At the HSE06 on r²SCAN+rVV10 geometries level, a 6-layer stack of MoS2 in AbA BcB AbA CaC BcB CaC stacking (sites lettered from the bottom, anions in capitals) (remark: not checked against measurements) shows a share of the conduction band minimum on layer 5 from the bottom of 100 % and a share of the conduction band minimum on layer 6 from the bottom of 0.00 %.